L12 TiIr3 | PBEsol | lowest zone-centre optic mode frequency (negative when imaginary) 133.6 1/cm | electron-phonon coupling constant λ 0.394 | mean free path le of conduction electrons at room temperature 7.928 nm
orthorhombic GaInS3 (space group No. 36) | MACE-MPA-0+D3(BJ) (machine-learned potential) | ΔHf -0.74 eV/atom
tetragonal BaSrCu2 (space group No. 123) | r²SCAN | ΔHf 0.10 eV/atom
Ir3Ge (space group I4/mcm) | vdW-DF-cx | density of states within about 0.4 eV of the Fermi energy 0.646 states/eV per atom
tetragonal VRh2Ni (space group No. 123) | r2SCAN+rVV10 | ΔHf -0.34 eV/atom
hexagonal BaCdGa (space group No. 194) | r2SCAN+SOC | volume per atom 30.7 Å³ per atom
CaWF6 (space group Fm-3m) | r²SCAN | volume per atom 18.6 Å³ per atom
Hf2ZrAl (space group P4/mmm) | HSE06 | computed band gap 0.00 eV
monoclinic VWGe4 (space group No. 12) | LDA | density of states within about 0.2 eV of the Fermi energy 0.386 states/eV per atom
Li2Hg2PSb (space group R3m), -0.5% uniaxial strain along [1-100] | PBEsol | density of states within about 0.2 eV of the Fermi energy 0.097 states/eV per atom | energy relative to the unstrained structure 0.091 meV/atom | uniaxial stress (+ tensile, − compressive) -0.267 GPa
hexagonal YHBrI (space group No. 186), +1% uniaxial strain parallel to [0001] | HSE06+BSE | refractive index at λ = 589 nm from the Bethe–Salpeter equation 2.448
HfPdGa2 (space group P4/mmm) | SevenNet-0 (machine-learned potential) | volume per atom 16.8 Å³ per atom
Cs2KRbPt2C4 (space group Cm), -3% biaxial strain in the (010) plane | PET-OMat-S (machine-learned potential) | volume per atom 27.1 Å³ per atom
Ir3Cu (space group P4/mmm) | PBEsol | density of states within about 0.2 eV of the Fermi energy 0.718 states/eV per atom | ⟨vF⟩ 5.248 10⁵ m/s | Voigt–Reuss–Hill shear modulus 168.2 GPa | VRH Young's modulus 427.1 GPa | c11 602.6 GPa | c12 150.5 GPa
Ge2N2O (space group Cmc21), +1% uniaxial strain along [010] | r²SCAN | εs 7.1
tetragonal SnMoO4 (space group No. 109) | BLYP (remark: not the ground state) | magnetization M 0.31 μB per atom
tetragonal TiSnO4 (space group No. 119) | PET-OMat-S (machine-learned potential) | volume per atom 13.1 Å³ per atom
orthorhombic Hg2MgSe2Te (space group No. 71) | SevenNet-0 (machine-learned potential) | ΔHf -0.36 eV/atom
tetragonal CaRhNiSi2 (space group No. 119) | HSE06 | volume per atom 15.7 Å³ per atom
hexagonal LaNi3Cu2 (space group No. 191) | SG4 | density of states within about 0.2 eV of the Fermi energy 0.578 states/eV per atom
TiGeO4 (space group I-4m2) | HISS | computed band gap 4.95 eV
tetragonal PbGe13 (space group No. 119) | PBEsol | volume per atom 24.0 Å³ per atom
rhombohedral Na4BeAs2 (space group No. 166) | HSE06 | computed band gap 1.27 eV
orthorhombic ZrTa3Ge2 (space group No. 42) | HISS | computed band gap 0.00 eV
orthorhombic Ga4N3As (space group No. 25) | r²SCAN | volume per atom 13.7 Å³ per atom
CaRuAl2 (space group P4/mmm) | HSE12+SOC | density of states within about 0.2 eV of the Fermi energy 0.266 states/eV per atom | ⟨vF⟩ 6.837 10⁵ m/s
B1 YN, +3% uniaxial strain parallel to [001] | HSE06 (remark: without LO-TO splitting) | maximum zone-center phonon frequency (no LO-TO splitting) 234 1/cm
rhombohedral ScAgTe2 (space group No. 160) | B1WC | computed band gap 1.11 eV
CsTaF3 (space group Pm-3m), on the lattice of CsVF3 | PBEsol+SOC (remark: doubtful: a missing or small moment may come from starting with too little spin, or none) | density of states within about 0.4 eV of the Fermi energy 0.789 states/eV per atom
monoclinic GeCO2Cl (space group No. 12) | r²SCAN | crystallographic density Dx 2.796 g/cm^3 | mean nearest-neighbor separation 1.623 angstrom | cell length a 6.066 angstrom | unit-cell parameter b 6.267 angstrom | unit-cell edge length c 9.554 angstrom | cell angle beta (conventional cell) 95.92 degrees
tetragonal TiNbGe (space group No. 139) | PBEsol | density of states within about 0.2 eV of the Fermi energy 0.536 states/eV per atom | Voigt–Reuss–Hill shear modulus 41.25 GPa | VRH Young's modulus 113.7 GPa | c11 186.1 GPa | c12 180.8 GPa | c13 85.16 GPa
orthorhombic CaPdAg (space group No. 74) | r²SCAN | computed band gap 0.00 eV